DFT results

Q: What does DFT-LDA give for C-substituted perovskite SrZrO3 (1 C on Zr sites per 8 formula units) (zero stress, P1, pseudocubic a ≤ b ≤ c) (remark: the same calculation in PBEsol on the r2SCAN+rVV10 structure missed its lab check)?
A: The electronic contribution to the permittivity along a is 4.37, the bb component of the electronic dielectric tensor is 4.36 and the ε^∞_cc is 4.41.